Calculated properties

compound; case; theory; remark; result
aluminum and gadolinium co-doped monoclinic HfO2 (P21/c) on 6.25% and 6.25% of cation sites respectively, with 3.12% of O sites vacant for charge compensation; zero stress, one Hf28Al2Gd2O62 special quasirandom structure (SQS); r2SCAN+rVV10; "not checked against measurements; 4f levels left out"; computed bandgap (counting any defect levels) 4.27 eV
C-type yttria; substitutional Zn impurity at the Y site, charge 0, spin 1/2, on the Y site with 6 O at a mean 2.28 Å, about C1 symmetry, nucleus: Y with 6 O at 2.23 to 2.37 Å, 2.37 Å from the atom with the most spin; HSE06; "a lower, rearranged state exists; the isotropic part lacks core polarization"; "isotropic hyperfine constant a of yttrium-89 5.17 MHz; anisotropic ⁸⁹Y hyperfine parameter b (A∥ = a + 2b) 0.20 MHz"